{"compound": "CaLi₄P₂", "space_group": "R3̄m, #166", "method": "PBEsol", "volume [Å³/atom]": 16.2}